Formula; Symmetry; Method; Remark; Formation energy from the elements [eV atom⁻¹]
monoclinic Sc4Se5S; Pm, #6; vdW-DF2; -; -1.79
rhombohedral Hf2CAl; R3m, #160; DFT-LDA; -; -0.72
orthorhombic MgYGaSn; Pmmm, #47; vdW-DF3-opt2; doubtful: it includes the strain energy of another functional's geometry; -0.53
cubic CaMgScIn; F-43m, #216; PET-OMAD-S (machine-learned potential); -; -0.28
LaTaNbRu3; I4/mmm; DFT (PBEsol); -; -0.25
hexagonal Ti2Al; P63/mmc, #194; PET-OMat-S (machine-learned potential); -; -0.32
tetragonal Mg2Sc2Au4B; I4/mmm, #139; PET-OMat-S (machine-learned potential); -; -0.37
rhombohedral Pb5Se4Te; R-3m, #166; DFT (PBEsol); -; -0.50
monoclinic Pb2Zn3CdO6; C2, #5; AM05; -; -1.15
triclinic Cu2GaAlSeS3; P1, #1; PET-OMat-S (machine-learned potential); -; -0.66
monoclinic Ti4AsSbBi2; P2/m, #10; DFT (PBEsol); -; -0.38
tetragonal CuAl3As2Te2; P-4m2, #115; SevenNet-l3i5 (machine-learned potential); -; -0.41